CoNiAg14 (Cmmm) was studied in DFT (r2SCAN), where its calculated band gap E_g equals 0.0 eV.